Calculated properties

Task: estimate the DFT (r2SCAN) result for Sr3IrGe3 in Cmcm.
Answer: shortest Ir–Ge distance 2.58 Å, minimum Ge–Ge interatomic distance 2.76 Å and shortest Sr–Ge distance 3.15 Å

Task: estimate the DFT (r2SCAN) result for AuGdOSe in Cmme.
Answer: shortest Gd–O distance 2.30 Å and shortest Au–Se distance 2.52 Å

Q: What does DFT (r2SCAN) give for InPt4Sm in F-43m?
A: The minimum Pt–Pt interatomic distance is 2.68 Å, the shortest Pt–In distance is 3.16 Å and the shortest Sm–Pt distance is 3.16 Å.

Task: estimate the DFT (r2SCAN) result for Ti2NbRu3 in P4/mmm.
Answer: shortest Ti–Ru distance 2.65 Å and shortest Nb–Ru distance 2.74 Å